First-principles data

- DB_N (Si–N–Si site) in the vicinity of the SiO₂-on-Si₃N₄ interface, 3.7 Å into the amorphous Si3N4 from interface 2: HISS (remark: one site in one model; the same calculation in HSE06 missed its lab check) (0/-1) charge transition level above the VBM of amorphous Si₃N₄ 1.63 eV